First-principles data

an N vacancy near the interface of Si₃N₄ deposited on the polar faces of Al₀.₂₅Ga₀.₇₅N (1.4 Å into amorphous Si₃N₄ from interface 2 (N face, (0001̄), of Al₀.₂₅Ga₀.₇₅N), site bonded to 3 Si) was studied in HSE06 (remark: one site in one model; a metastable level; not converged with the cell's size; this method missed its lab check), where its trap energy ET − EV for the 0/-1 transition, with respect to the Al₀.₂₅Ga₀.₇₅N valence band equals 2.41 eV, its (0/-1) charge transition level below the CBM of Al₀.₂₅Ga₀.₇₅N equals 1.31 eV, its Et − Ev (0/-1), a-Si₃N₄ equals 1.86 eV and its thermodynamic transition level (0/-1), energy below the conduction band minimum of amorphous Si₃N₄ equals 2.58 eV.

Within HSE06, a Ga dangling bond (backed by three N) with added H near the interface of Al2O3 on Al0.25Ga0.75N(0001) (distance from interface 1 0.8 Å, within Al₀.₂₅Ga₀.₇₅N, (0001) Ga-face in contact with Al₂O₃) (remark: one site in one model; a lower structure may be missing; the passivant doesn't stay bonded at the defect; the defect moves or rebonds away from this site; this method missed its lab check) is found to have a trap energy ET − EV for the +2/0 transition, with respect to the Al₀.₂₅Ga₀.₇₅N valence band of 1.51 eV.